With ωB97M-V//PBE0-D3(BJ), we obtain for the gas-phase reaction Li(OEt) → Li(OH) + C2H4 (remark: not checked against measurements) a heat of reaction at 298 K (ΔH, negative if exothermic) of 57.5 kJ/mol, a reaction free energy at 298 K and 1 bar of 17 kJ/mol, a reaction free energy at 500 K and 1 bar of -12 kJ/mol and a reaction free energy at 700 K and 1 bar of -41 kJ/mol.